* AlN(110) surface (space group Fm-3m), 15.7 Å film: HSE06 calculated band gap 2.5 eV; vs experiment: bulk AlN (wurtzite, P63mc): band gap = 6.2 eV (298 K)
* CaAlAs(11-20) surface (space group P3m1), 9.9 Å film: PBEsol calculated band gap 0.3 eV
* V3B4 (space group Immm): PBEsol calculated band gap 0.0 eV
* ordered Ga0.2Al0.8As0.2Sb0.8 (space group P1): HSE06@PBE calculated band gap 1.4 eV